## CaRhAs (space group P-6m2, #187)
rMS-RPBEl results
density of states within about 0.2 eV of the Fermi level: 0.709 states/eV per atom
mean Fermi velocity: 4.701 10⁵ m/s

## CuAuSn (space group I4/mmm, #139), (001) in-plane biaxial strain of +0.5%
r2SCAN+SOC results
density of states within about 0.2 eV of the Fermi level: 0.286 states/eV per atom
energy relative to the unstrained cell: 0.387 meV/atom
mean in-plane stress, positive in tension: 0.562 GPa

## ScZr3 (space group P4/mmm, #123), using the YZr3 cell parameters
DFT (PBEsol) results
density of states within about 0.2 eV of the Fermi level: 1.556 states/eV per atom
mean Fermi velocity: 2.255 10⁵ m/s
Drude plasma energy (mean over directions): 3.571 eV
Drude plasma energy (in the basal plane): 3.661 eV
Drude plasma energy (along c): 3.382 eV
resistivity times mean free path, ρλ (mean over directions): 11.69 10⁻¹⁶ Ω m²

## MgHg2S3 (space group Immm, #71), using the MgCd2S3 cell parameters
DFT (PBEsol) results
density of states within about 0.2 eV of the Fermi level: 0.283 states/eV per atom

## TaVN2 (space group Pmn2_1, #31)
r2SCAN meta-GGA results
density of states within about 0.2 eV of the Fermi level: 0.444 states/eV per atom

## AlAu3 (space group Pm-3m, #221)
vdW-DF-cx results
density of states within about 0.2 eV of the Fermi level: 0.323 states/eV per atom
mean Fermi velocity: 10.89 10⁵ m/s

## Nb2MoCu (space group P4/mmm, #123)
M06-SX results
density of states within about 0.2 eV of the Fermi level: 0.524 states/eV per atom
mean Fermi velocity: 6.002 10⁵ m/s

## LaPtAs (space group I41md), +3% biaxial strain in the (110) plane, other dimensions held
r2SCAN meta-GGA results
density of states within about 0.2 eV of the Fermi level: 0.423 states/eV per atom
energy relative to the unstrained cell: 30.85 meV/atom
mean in-plane stress, positive in tension: 6.679 GPa

## MnCo4Ga3 (space group R-3m), -3.6% biaxial strain in the (0001) plane, other dimensions held
HSE06 hybrid DFT results
remark: doubtful: the run may have ended in a false, metastable or unconverged electronic or spin state
density of states within about 0.2 eV of the Fermi level: 0.475 states/eV per atom
spin polarisation near the Fermi level: -47.86 %
largest spin moment on one atom: 3.833 μB
energy relative to the unstrained cell: 27.26 meV/atom
mean in-plane stress, positive in tension: -4.503 GPa

## Ru2Cu2Zn3Cd (space group Fmmm, #69), (001) in-plane biaxial strain of +1%
AM05 results
density of states within about 0.2 eV of the Fermi level: 0.412 states/eV per atom
energy relative to the unstrained cell: 2.459 meV/atom
mean in-plane stress, positive in tension: 2.857 GPa

## ScAgCuIn (space group F-43m, #216), (001) in-plane biaxial strain of -2%
HISS results
density of states within about 0.2 eV of the Fermi level: 0.277 states/eV per atom
mean Fermi velocity: 7.526 10⁵ m/s
energy relative to the unstrained cell: 3.330 meV/atom
mean in-plane stress, positive in tension: -1.554 GPa

## Sr2AuCu (space group R3m)
r2SCAN meta-GGA results
density of states within about 0.2 eV of the Fermi level: 0.524 states/eV per atom
Drude plasma energy (mean over directions): 3.868 eV
Drude plasma energy (in the basal plane): 3.861 eV
resistivity times mean free path, ρλ (mean over directions): 21.02 10⁻¹⁶ Ω m²
resistivity times mean free path, ρλ (in the basal plane): 21.07 10⁻¹⁶ Ω m²

## W2MoGeC4 (space group P3m1, #156), (11-20) in-plane biaxial strain of +1%
DFT (PBEsol) results
density of states within about 0.2 eV of the Fermi level: 0.485 states/eV per atom
energy relative to the unstrained cell: 2.582 meV/atom
mean in-plane stress, positive in tension: 3.507 GPa

## Ta2Mo2GeSi (space group P4mm)
r2SCAN-L results
density of states within about 0.2 eV of the Fermi level: 0.722 states/eV per atom

## BaZrPt (space group P4/nmm)
mBEEF results
density of states within about 0.2 eV of the Fermi level: 0.949 states/eV per atom

## Ag2In (space group Cmcm, #63), (001) in-plane biaxial strain of -1.5%
HSE06 hybrid DFT results
density of states within about 0.2 eV of the Fermi level: 0.254 states/eV per atom
energy relative to the unstrained cell: 2.581 meV/atom
mean in-plane stress, positive in tension: -1.576 GPa